First-principles data

With r2SCAN+rVV10, we obtain for an antipolar Pbca ZrO$_{2}$ (210) slab in vacuum (12 cation layers) (indices in the a, b, c = 10.1, 5.3, 5.1 Å setting, adsorbate-free) (remark: not checked against measurements) a surface stress component parallel to the 5.08 Å lattice vector (positive = tensile) of -2.61 N/m, a diagonal component of the surface stress tensor perpendicular to the 5.08 Å lattice vector (tension taken as positive) of 0.62 N/m and a surface shear stress magnitude along the 5.08 Å cell vector of 0.00 N/m.